## gas-phase reaction AsOI2⁻ → AsI2 + O⁻
ωB97M-V//ωB97X-D3(BJ) results
remark: not checked against measurements
ΔE of dissociation at 0 K: 6.01 eV

## SnH3⁻ + I dissociation channel of electron attachment to an isolated SnH3I molecule
PBE0-D3(BJ)//ωB97X-D3(BJ) results
remark: not checked against measurements
thermodynamic threshold energy at 0 K: 0.95 eV

## the aqueous cleavage of the Mo-O bond of MoO2(OH)-OMoO2OH (a cluster model of MoO3) by HBr, 3 further explicit waters, etchant at 1 mol/L, its parts already together, a path on which the metal first binds the new group
ωB97M-V/SMD//B3LYP-D4 results
remark: this method missed its lab check; the change with temperature is unreliable; the vibrations don't confirm a saddle; the metal has fewer neighbors than in many solids, so may react far more easily than its film; the metal may hold too few waters; ωB97M-V's barriers on metals are below measured ones; forms with a further bridge, which can be much lower, were left out
Δ‡G at 80 °C (greatest increase from the reactants or any preceding local minimum): 63.7 kJ mol⁻¹
log10(k_Eyring/s⁻¹) per bond at 80 °C with 1 mol/L pre-associated etchant: 3.4

## AuTlSb (#33), after r2SCAN structural relaxation, unit cell with c < a < b
r²SCAN + Boltzmann transport with a constant mean free path results
remark: not checked against measurements; without dispersion, so weakly bound layers or chains may lie too far apart
transverse orbital magnetoresistance ratio averaged over three axes for field times mean free path of 100 T nm: 4.2 %
transverse orbital magnetoresistance ratio averaged over three axes for field times mean free path of 1000 T nm: 130 %
longitudinal Lorentz-force magnetoresistance Δρ/ρ0 (three-axis mean, B × mean free path = 100 T nm): 1.4 %
longitudinal Lorentz-force magnetoresistance Δρ/ρ0 (three-axis mean, B × mean free path = 1000 T nm): 13 %